First-principles data

rhombohedral ZnPbF6 (space group No. 148) / GW (G0W0@r2SCAN) / calculated energy gap 5.15 eV